First-principles data

formula, space group, case, method, remark, "Eem for hole capture at q = -1 (vertical, if radiative) [eV]", vertical photoionisation energy for hole release from charge state 0 [eV]
β-gallium sesquioxide, C2/m, "H–vacancy defect pair (H_i–V_Ga), Ga site, CN = 4 (O), d_avg = 1.84 Å, M = 2 μB (q = 0), 1 μB (q = -1), metastable at q = 0", DD-r²SCAN, one charge is never the lowest (negative U); the spin is unsure; the host also self-traps holes; such values missed their lab check, 0.54, 3.36